Calculated properties

Crystal; Symmetry; System; Theory; Theoretical band-gap energy [eV]
(110)-oriented ZrAuZn₂ surface; F-43m; 4.5-Å-thick slab; HSE06; 0.00